crystal & space group & functional & result \\
\hline
AgN2Br & Amm2 & HSE & theoretical band gap 3.3 eV \\
SrLa5P6 & C2/m & r²SCAN+rVV10 & wavelength (dip in reflectance) 410 nm; reflectance (dip in reflectance) 26 % \\